First-principles data

With ωB97X-D3(BJ), we obtain for gaseous PtCl2(cod)⁺ (doublet, cation of: dichloro(1,5-cyclooctadiene)platinum) a Pt-Cl distance (center to ligand) of 2.318 Å, a shortest Pt-C distance (center to ligand) of 2.155 Å, a longest Pt-C distance (center to ligand) of 2.167 Å, a Cl-Pt-Cl angle of 67 degrees and a Cl-Pt-cod angle of 146 degrees.